Simulation summary

## Ti5MoCu2 [I4/mmm]
r²SCAN results
lattice parameter along the a axis: 4.460 Å
cell parameter along the c axis: 12.29 Å
theoretical density: 6.280 g/cm^3
mean nearest-neighbour distance: 2.691 Å
shortest interatomic distance d_min: 2.682 Å

## Sr3Au2Al7 [R-3m]
GGA-PBEsol results
lattice parameter along the a axis: 5.748 Å
cell parameter along the c axis: 26.78 Å
theoretical density: 5.499 g/cm^3
mean nearest-neighbour distance: 2.841 Å
shortest interatomic distance d_min: 2.644 Å

## Mg2VO4 [Fd-3m], Br_{O} center, 1 out of 16
GGA-PBEsol results
lattice parameter along the a axis: 8.493 Å
avg. dopant–NN distance: 2.481 Å
relative change in volume per atom: 6.071 %

## LiErS2 [R-3m]
GGA-PBEsol results
lattice parameter along the a axis: 3.855 Å
cell parameter along the c axis: 17.91 Å
theoretical density: 5.149 g/cm^3
mean nearest-neighbour distance: 2.678 Å
mean separation ⟨d⟩ between erbium and its 6 closest neighbors: 2.685 Å
experimental value: a = 3.875, c = 18.63 Å (α-NaFeO2 type, X-ray diffraction)

## Co2Zr3Si4 [C2/m], Hf substituting for Zr (8-fold site), 11.1% Hf
r²SCAN results
lattice parameter along the a axis: 9.940 Å
unit-cell edge length b: 3.866 Å
cell parameter along the c axis: 7.495 Å
⟨d_NN⟩ (dopant site, 8-fold coordination): 2.880 Å
relative change in volume per atom: -0.279 %

## CaOF [C2/m]
HSE results
lattice parameter along the a axis: 6.430 Å
unit-cell edge length b: 3.926 Å
cell parameter along the c axis: 6.331 Å

## InGaS3 [P61], P substituting for S (site 2 of 3), 1 in 18
HSE results
lattice parameter along the a axis: 6.800 Å
cell parameter along the c axis: 18.27 Å
⟨d_NN⟩ (dopant site, 3-fold coordination): 2.508 Å
relative change in volume per atom: 0.543 %

## Ti2Si3C5 [Cm]
r²SCAN results
lattice parameter along the a axis: 10.49 Å
unit-cell edge length b: 3.158 Å
cell parameter along the c axis: 7.877 Å
theoretical density: 3.488 g/cm^3
mean nearest-neighbour distance: 1.916 Å
interaxial angle β in the conventional cell: 118.8 degrees